Simulation summary

At the HSE06, as a correction to r2SCAN level, the (110) surface plane of Sr$_{2}$ZrSnSi$_{2}$O$_{10}$ (P$\bar{1}$) (against: GaN) shows a HSE06 ionisation potential (IP) of 7.59 eV and an electron affinity (EA) from the HSE06 hybrid functional of 1.80 eV.
According to DFT-r2SCAN, the (11$\bar{2}$0) surface plane of Ga$_{15}$Al$_{16}$Ge$_{2}$As$_{31}$ (R3m) has a γ$_{surf}$ of 0.97 J m-2.
According to r2SCAN+rVV10, Pt$_{3}$Cu$_{6}$Ge (Cmmm) has a net magnetization of 0.00 μB/atom.
According to DFT-r2SCAN, rhodium vanadate (I4$_{1}$md) has an average volume per atom of 10.1 A^3/atom.
According to DFT-r2SCAN, the (100) surface plane of Co$_{2}$GaGe (P2$_{1}$) (remark: on (100), with the saddle 0.46 eV below the gas) has an energy barrier for dissociating gaseous H$_{2}$ on the surface (r²SCAN) of 0 eV.
According to DFT-r2SCAN, the (100) surface of MnCo3B2 (Fmm2) (slab: large) has an adsorption energy of H$_{2}$O calculated with the r²SCAN functional of -0.77 eV, an adsorption energy of NH$_{3}$ calculated with the r²SCAN functional of -1.07 eV and a r²SCAN relative adsorption energy ΔΔE_ads(H$_{2}$O − NH$_{3}$) of 0.30 eV.
According to DFT-r2SCAN, HgIn$_{15}$O$_{24}$ (P2/c) (remark: the magnetic order is undecided) has a net magnetization of 0.03 μB/atom.
According to r2SCAN, against HSE06's band edges, interstitial H in Mg3ZnTe4 (I-42m) has a donor ionization energy of 1.57 eV, a defect acceptor level above the valence band edge of 1.37 eV, a trap depth of the deepest defect level, relative to the nearest band edge of 1.37 eV and an E$_{f}$(H_i⁺, E$_{F}$ = E$_{VBM}$) of 0.64 eV.
According to r2SCAN+U, BaSnF4 (P4/nmm) has a density of 5.28 g cm⁻³ and an E$_{compound}$ − E$_{competing}$ phases of -26 meV per atom. In experiments on it, the density is 5.15 g/cm³ (tetragonal, X-ray density).
According to DFT-r2SCAN, Hf$_{4}$PdAu (P4/mmm) has a bulk modulus K of 144 GPa.
At the r2SCAN+U level, a neutral vanadium monovacancy in VSiO$_{3}$ (C2/c) shows a vacancy-induced change in total magnetic moment of 1 Bohr magnetons.
According to DD-r2SCANH with spin-orbit coupling, Hg$_{5}$Cd$_{12}$SnSe$_{6}$S$_{12}$ (Cm) has a calculated band gap E$_{g}$ of 1.16 eV.
At the DFT-r2SCAN level, Mg$_{2}$SbN$_{3}$ (C2/m) shows a hydrogenic donor binding energy of 10.7 meV, a donor Bohr radius of 36.7 Å and a static dielectric constant for point-charge screening of 18.4.
At the DFT-r2SCAN level, Mg$_{15}$Si (P$\bar{6}$m2) shows a ΔH$_{f}$ of 0.03 eV/atom.
At the DFT-r2SCAN level, Ti$_{3}$N$_{2}$ (R$\bar{3}$c) shows a ΔH$_{f}$ of -1.62 eV/atom.
At the r2SCAN+rVV10 level, the (10$\bar{1}$0) surface plane of AgAu$_{2}$TaTe$_{4}$ (P3m1) (remark: perhaps lowered by a distortion) shows a γ$_{surf}$ of 0.33 J m-2.
According to HSE06 with spin-orbit coupling, indium monoselenide (R$\bar{3}$m) has a minimum direct gap minus fundamental gap from HSE06 with spin-orbit coupling of 0.00 eV and a decrease in the HSE06 bandgap on including SOC of 0.03 eV.
According to r2SCAN+rVV10, the (010) surface of CsBiO2 (C2/c) has an E$_{vac}$ − E$_{VBM}$ of 3.77 eV.
At the r2SCAN+rVV10 level, ordered Cs$_{0.5}$Na$_{0.5}$LuTe$_{2}$ (R$\bar{3}$m) shows a shear elastic modulus of 21 GPa and a Young's modulus of elasticity of 53 GPa.
At the DFT-r2SCAN level, ordered Hf$_{0.25}$Ti$_{0.75}$N (I4/mmm) shows a density of 7.77 g cm⁻³, an E$_{compound}$ − E$_{competing}$ phases of 33 meV per atom, a cohesive energy of 6.85 eV/atom and a DOS(E$_{F}$) of 0.41 per eV per atom.
According to r2SCAN+rVV10, Ag$_{5}$Cd$_{3}$MnAlGe$_{2}$Te$_{6}$Se$_{6}$ (P1) has a density of 5.69 g cm⁻³, an E$_{compound}$ − E$_{competing}$ phases of 60 meV per atom and a cohesive energy of 3.11 eV/atom.
At the DFT-r2SCAN level, SrMg$_{2}$Ga$_{2}$N$_{4}$ (P4/m) shows a net magnetization of 0.00 μB/atom.
At the r2SCAN+rVV10 level, Mg$_{8}$Bi$_{7}$ (P$\bar{3}$m1) shows a shear elastic modulus of 6 GPa and a Young's modulus of elasticity of 16 GPa.
According to r2SCAN+rVV10, CdZn$_{6}$Si$_{42}$P$_{6}$ (P$\bar{3}$1m) has a calculated band gap E$_{g}$ of 0.42 eV.